polar-face SiO2/4H-SiC structure with one Si atom near the interface replaced by C, SiO2 on carbon-face (000-1) 4H-SiC, site in the SiC 1.4 Å away from interface 2, with 4 nearest-neighbour C by HISS (remark: one site in one model; includes a wider rearrangement of the stack; the same calculation in HSE06 missed its lab check) => defect level (+2/0) above EV of 4H-SiC 0.81 eV